Crystal & Symmetry & Case & Method & Remark & top zone-centre optical mode [cm⁻¹] \\
\hline
Hg₃ZnSTe₃ & R3m & under biaxial strain of -1.2% in the (11-20) plane & PBEsol & without LO-TO splitting & 276 \\